Computed values

We ran PBEsol on Ga4AlAs5 [I-4] (-1.6% biaxial strain in the (001) plane) and found that its atomic volume is 22.6 A^3/atom.